Computed values

the reaction CHCHCCHCHO* → CCHCCHCHO* + H* on Ru(0001) by harmonic transition-state theory on optB88-vdW//rev-vdW-DF2 (remark: the same calculation in rev-vdW-DF2 missed its lab check on barriers) -> lg(k_fwd/s⁻¹) at 200 °C 10.1, lg(k_fwd/s⁻¹) at 300 °C 10.7, lg(k_fwd/s⁻¹) at 400 °C 11.1, log10 of the reverse rate constant in s⁻¹ at 300 °C, per site at unit coverages 8.0
the reaction CH3CH* + O* → CH3C* + OH* on Mo(110) by harmonic transition-state theory on rev-vdW-DF2 (remark: this method missed its lab check on barriers) -> log10 of the forward rate constant in site⁻¹ s⁻¹ at 200 °C and unit coverages 2.2, log10 of the forward rate constant in site⁻¹ s⁻¹ at 300 °C and unit coverages 4.1, log10 of the forward rate constant in site⁻¹ s⁻¹ at 400 °C and unit coverages 5.5, log10 of the reverse rate constant in s⁻¹ at 300 °C, per site at unit coverages 6.7
reaction Rh(hfac)(CO)2* → Rh(hfac)(CO)* + CO* on Rh(211), hfac: hexafluoroacetylacetonate by harmonic transition-state theory on optB88-vdW//rev-vdW-DF2 (remark: the same calculation in rev-vdW-DF2 missed its lab check on barriers) -> lg(k_fwd/s⁻¹) at 200 °C 10.5, lg(k_fwd/s⁻¹) at 300 °C 10.8, lg(k_fwd/s⁻¹) at 400 °C 11.0, log10 of the reverse rate constant in s⁻¹ at 300 °C, per site at unit coverages 6.3, log10 of the fraction of gas-phase collisions with the surface that lead to reaction at 300 °C 0.0
CC(CF3)O* → CF3CO* + C* on Ir(111) by harmonic transition-state theory on RPBE//rev-vdW-DF2 -> lg(k_fwd/s⁻¹) at 200 °C 6.6, lg(k_fwd/s⁻¹) at 300 °C 7.7, lg(k_fwd/s⁻¹) at 400 °C 8.5, log10 of the reverse rate constant in s⁻¹ at 300 °C, per site at unit coverages 5.8